Computed values

Within r2SCAN ΔSCF on HSE06 geometries, a Si atom (bonded to 4 O at 1.61 to 1.66 Å; 3.1 Å from the defect's centre; 2.0 Å into the amorphous SiO2 from the interface) at a Si dangling bond (backed by three C) (charge -1; 0.2 Å into the 4H-SiC from the interface) in a stack of SiO2 on (1-100) 4H-SiC (remark: atoms' shifts narrowly missed their lab check; one small model of the interface; the frozen core made Si's shifts 12% too large in test molecules; includes this model's interface dipole) is found to have a Si 2p core-level shift (CLS) referenced to the average binding energy inside the 4H-SiC with the defect absent of 1.20 eV.
A Si atom (bonded to 3 N at 1.71 to 1.79 Å; 1.6 Å from the defect's centre; 4.4 Å into the amorphous Si3N4 from the interface at the Ga face (0001) of GaN) at an N vacancy (charge +1; 3.4 Å into the amorphous Si3N4 from the interface at the Ga face (0001) of GaN) in a stack of Si3N4/GaN system (polar GaN orientations) was studied in PBEsol ΔSCF on HSE06 geometries (remark: atoms' shifts narrowly missed their lab check; one small model of the interface; the frozen core made Si's shifts 12% too large in test molecules), where its Si 2p core-level shift relative to the same atom in the defect-free structure equals 0.08 eV, its initial-state Si 2p binding energy shift relative to the same atom in the defect-free structure equals 0.66 eV and its final-state component of the Si 2p CLS vs. the same atom in the defect-free cell equals -0.58 eV.
Within r2SCAN ΔSCF on HSE06 geometries, a Si atom (bonded to 1 O at 1.68 Å, 1 N at 1.70 Å, 1 Si at 2.31 Å and 1 Ge at 2.33 Å; bonded to the added N; 0.7 Å into the Si0.75Ge0.25 from the Si0.75Ge0.25/SiO2 interface at the channel's upper face) at a Si dangling bond (backed by one Ge, one O and one Si) with added NH2 (charge 0; 0.3 Å into the amorphous SiO2 from the Si0.75Ge0.25/SiO2 interface at the channel's upper face) in a stack of HfO2/SiO2 on Si0.75Ge0.25(001) strained to Si (remark: atoms' shifts narrowly missed their lab check; one small model of the interface; the alloy is an ordered stand-in; the frozen core made Si's shifts 12% too large in test molecules) is found to have a Si 2p core-level shift relative to the same atom in the defect-free structure of 0.15 eV.
Within HSE06 ΔSCF, a Si atom (bonded to 3 O at 1.62 to 1.71 Å and 1 Si at 2.36 Å; 1.4 Å from the defect's centre; 1.5 Å into the amorphous SiO2 from the interface) at an O vacancy (charge 0; 2.0 Å into the amorphous SiO2 from the interface) in a stack of HfO2 (monoclinic, (001) orientation) on SiO2 (amorphous) (remark: atoms' shifts narrowly missed their lab check; one small model of the interface; the frozen core made Si's shifts 12% too large in test molecules) is found to have a Si 2p core-level shift relative to the same atom in the defect-free structure of -1.01 eV.
Within r2SCAN ΔSCF on HSE06 geometries, a Si atom (bonded to 1 P at 2.26 Å and 3 Si at 2.36 to 2.39 Å; bonded to the added P; 2.1 Å into the Si from the interface) at a Si dangling bond (backed by three Si, a centre of the Pb family) with P in place of the Si (charge 0; 0.9 Å into the Si from the interface) in a stack of Si(001)–Si4O5N2 interface (remark: atoms' shifts narrowly missed their lab check; one small model of the interface; the frozen core made Si's shifts 12% too large in test molecules) is found to have a BE(Si 2p) − mean BE(Si 2p inside defect-free Si) of 0.40 eV.
A Si atom (bonded to 3 O at 1.63 to 1.65 Å and 1 Si at 2.47 Å; 1.4 Å from the defect's centre; 5.9 Å into the amorphous SiO2 from the other interface) at an O vacancy (charge 0; 5.6 Å into the amorphous SiO2 from the interface) in a stack of Si0.75Ge0.25(001)/SiO2 heterostructure with the Si0.75Ge0.25 epitaxially strained to Si was studied in r2SCAN ΔSCF on HSE06 geometries (remark: atoms' shifts narrowly missed their lab check; one small model of the interface; the alloy is an ordered stand-in; the frozen core made Si's shifts 12% too large in test molecules; includes this model's interface dipole), where its Si 2p XPS peak shift towards higher binding energy from the mean peak position inside defect-free Si0.75Ge0.25 equals 3.64 eV.
A Si atom (bonded to 3 Si at 2.34 to 2.40 Å and 1 Al at 2.38 Å; bonded to the added Al; 1.7 Å into the Si from the Si/SiO2 interface at the channel's upper face) at a Si dangling bond (backed by two Si and one O) with Al in place of the Si (charge 0; 0.7 Å into the Si from the Si/SiO2 interface at the channel's upper face) in a stack of HfO2 on Si(001) with an interfacial SiO2 layer was studied in PBEsol ΔSCF on HSE06 geometries (remark: atoms' shifts narrowly missed their lab check; one small model of the interface; the frozen core made Si's shifts 12% too large in test molecules), where its Si 2p core-level shift relative to the same atom in the defect-free structure equals -0.23 eV, its initial-state Si 2p binding energy shift relative to the same atom in the defect-free structure equals -0.18 eV and its final-state component of the Si 2p CLS vs. the same atom in the defect-free cell equals -0.05 eV.
A Si atom (bonded to 3 O at 1.61 to 1.63 Å and 1 Si at 2.41 Å; 1.2 Å from the defect's centre; 4.6 Å into the amorphous SiO2 from the interface) at an O vacancy (charge 0; 4.3 Å into the amorphous SiO2 from the interface) in a stack of SiO2 on (1-100)-oriented GaN was studied in r2SCAN ΔSCF on HSE06 geometries (remark: atoms' shifts narrowly missed their lab check; one small model of the interface; the frozen core made Si's shifts 12% too large in test molecules), where its EB − ⟨EB⟩ for Si 2p (average taken inside the amorphous SiO2 without the defect) equals -0.95 eV.
A Si atom (bonded to 1 O at 1.62 Å, 1 N at 1.84 Å and 2 Si at 2.41 to 2.44 Å; bonded to the added N; 0.8 Å into the Si from the interface) at a Si dangling bond (backed by three Si) with N in place of the Si (charge 0; 1.2 Å into the Si from the interface) in a stack of Si(001)–HfO2 interface was studied in HSE06 ΔSCF (remark: atoms' shifts narrowly missed their lab check; one small model of the interface; the frozen core made Si's shifts 12% too large in test molecules), where its Si 2p core-level shift relative to the same atom in the defect-free structure equals 0.63 eV.
A Si atom (bonded to 2 N at 1.71 to 1.72 Å and 2 Si at 2.32 to 2.37 Å; bonded to the added N; 1.3 Å into the Si from the interface) at a regular Si-Si bond with added N (charge -1; 1.0 Å into the Si from the interface) in a stack of model of the nitrided Si(001)–SiO2 interface was studied in PBEsol ΔSCF on HSE06 geometries (remark: atoms' shifts narrowly missed their lab check; one small model of the interface; the frozen core made Si's shifts 12% too large in test molecules), where its Si 2p core-level shift relative to the same atom in the defect-free structure equals -0.52 eV, its initial-state Si 2p binding energy shift relative to the same atom in the defect-free structure equals -0.85 eV and its final-state component of the Si 2p CLS vs. the same atom in the defect-free cell equals 0.33 eV.